Fe₂BaI₈ (C2/m); r2SCAN+U+rVV10; mean-field ordering temperature: 58 K; Curie–Weiss θ: -135 K; spin-wave bandwidth: 7.8 meV; maximum magnon velocity: 5.7 km/s